Crystal  Space group  Case  Method  Remark  Result  experimental value
GaAlN2  Cm  (010) facet, film thickness 7.9 Å  PBEsol  -  VBM depth below vacuum 5.79 eV  -
AgS2  P2/c  neutral oxygen at an interstitial site, 24-atom host supercell, S-rich regime  MACE-MPA-0+D3(BJ) (machine-learned potential)  -  energy of formation -1.05 eV  -
Cd3SbBr3  Pm-3m  -  HSE06  -  calculated band gap 0.00 eV  -
Mn4RhCo3  I4/mmm  -  BEEF-vdW  -  total magnetic moment per atom 2.04 Bohr magnetons per atom  -
MnFe2PdNi2  P4mm  -  PBEsol  -  polycrystalline shear wave velocity 3.022 km s⁻¹; Debye temperature (elastic) 439.9 K  -
body-centered tetragonal Sn  I4/mmm  (101) facet, film thickness 7.7 Å  PBEsol  -  calculated band gap 0.00 eV  bulk Sn (α, Fd-3m): band gap 0.0 eV (300 K)
CaSnN2  R-3m  neutral lithium at an interstitial site, 28-atom cell, chemical potentials of the pure elements  MACE-MPA-0 (machine-learned potential)  -  energy of formation 1.55 eV  -
Y3Au2Ag3  P-62m  (10-10) facet, film thickness 12.8 Å  WC  doubtful: it includes the strain energy of another functional's geometry  specific surface energy 1.66 J/m²  -
Cd3STe2  P1  tellurium-site chlorine (site 2 of 4), 1 of 8 replaced  PBEsol  -  energy of substitution -0.18 eV  -
Hf2Nb2WC5  R3m  carbon-site oxygen (next to 3 Hf and 3 W), 1 of 20 replaced  PBEsol  -  mean density of states in a window of roughly ±0.4 eV centred on EF 0.299 states/eV per atom  -
IrCo2  C2/m  (100) facet, film thickness 8.9 Å  TM  -  workfunction 5.01 eV  -
Ta13Nb3  Amm2  neutral vacant tantalum site (site 2 of 7), 32-atom host supercell  PBEsol  doubtful  mean density of states in a window of roughly ±0.4 eV centred on EF 1.218 states/eV per atom  -
Cu2GeTe3  Imm2  (010) facet, film thickness 12.6 Å  PBEsol  -  workfunction 4.60 eV  -
Ti3SiO  Cmcm  (110) facet, film thickness 6.0 Å  r2SCAN  -  nearest-neighbor distance averaged over all atoms 2.120 Å; film thickness measured between the outermost atomic centers 5.007 Å; minimum nearest-neighbour distance 1.980 Å  -
Nb4CuGaC2  P-6m2  -  PBEsol  -  formation energy from the elements -0.44 eV atom⁻¹  -
Ni4Cu4Zn  I4/mmm  -  PBEsol  -  mean density of states in a window of roughly ±0.4 eV centred on EF 0.999 states/eV per atom  -